Simulation summary

crystal & system & theory & remark & ¹⁷O quadrupole coupling C_Q (eQV_zz/h) [MHz] \\
\hline
amorphous InGaO_x (In/Ga = 1/1) & O atom (bonded to 2 In and 2 Ga; to 1 In and 2 Ga without the defect; 2.61 Å from the defect) at an O vacancy (charge +2; the missing O was bonded to 2 In and 1 Ga; nearest metals Ga at 2.5 Å, In at 2.5 Å, In at 2.6 Å, Ga at 2.7 Å and In at 3.4 Å) & HSE06 on r2SCAN geometries & such values missed their lab check; a learned potential made the glass; the sign means little, as η is near 1 & -2.75 \\
amorphous GaZnO_x (Ga/Zn = 5/1) & O atom (bonded to 3 Ga; 3.95 Å from the defect) at an O vacancy (charge +2; the missing O was bonded to 2 Ga and 2 Zn; nearest metals Ga at 2.2 Å, Ga at 2.4 Å, Zn at 2.5 Å, Zn at 2.7 Å and Ga at 3.0 Å) & LAK on r2SCAN geometries & such values missed their lab check; a learned potential made the glass; includes a lasting rearrangement of the glass & 4.73 \\